First-principles data

Within LAK, nickeline (nickel monoarsenide) (remark: not checked against measurements; the lattice has imaginary phonons at 295 K in one or more functionals) is found to have a ρ₀λ product along a (constant mean free path approximation) of 9.43 ×10⁻¹⁶ Ω m², a resistivity–mean free path product for transport along c, constant-λ approximation of 8.03 ×10⁻¹⁶ Ω m² and a direction-averaged ρ₀λ product (constant mean free path approximation) of 8.91 ×10⁻¹⁶ Ω m².

shandite-type Ni3Sn2S2 (R-3m) (r2SCAN structure) was studied in r²SCAN, where its ρ₀λ product along a (constant mean free path approximation) equals 16.4 ×10⁻¹⁶ Ω m², its resistivity–mean free path product for transport along c, constant-λ approximation equals 31.8 ×10⁻¹⁶ Ω m² and its ρλ (constant λ, from direction-averaged σ) equals 19.5 ×10⁻¹⁶ Ω m².

Within LAK, Zr₄CuP (P4/mcc) (relaxed using the r2SCAN functional) is found to have a ρ₀λ product along a (constant mean free path approximation) of 21.8 ×10⁻¹⁶ Ω m², a resistivity–mean free path product for transport along c, constant-λ approximation of 12.7 ×10⁻¹⁶ Ω m² and a ρλ (constant λ, from direction-averaged σ) of 17.6 ×10⁻¹⁶ Ω m².

Within LAK, NbRuP (Pnma) (r2SCAN structure, axes b < a < c) is found to have a ρ₀λ product along a (constant mean free path approximation) of 37.9 ×10⁻¹⁶ Ω m², a resistivity–mean free path product for transport along b, constant-λ approximation of 33.2 ×10⁻¹⁶ Ω m², a resistivity–mean free path product for transport along c, constant-λ approximation of 64.3 ×10⁻¹⁶ Ω m² and a ρλ (constant λ, from direction-averaged σ) of 41.7 ×10⁻¹⁶ Ω m².

Within r²SCAN with spin–orbit coupling, PtHg₄ (Im3̄m) (relaxed using the r2SCAN functional) is found to have a resistivity–mean free path product, constant-λ approximation of 40.7 ×10⁻¹⁶ Ω m².

Y₃PbC (Pm3̄m) (relaxed using the r2SCAN functional) was studied in r²SCAN, where its resistivity–mean free path product, constant-λ approximation equals 21.9 ×10⁻¹⁶ Ω m².

Within HSE06, LiPt₂ (Fd3̄m) (relaxed using the r2SCAN functional) is found to have a resistivity–mean free path product, constant-λ approximation of 12.6 ×10⁻¹⁶ Ω m².

Within r²SCAN, L12 Pt₃Ag (remark: not checked against measurements) is found to have a resistivity–mean free path product, constant-λ approximation of 6.99 ×10⁻¹⁶ Ω m².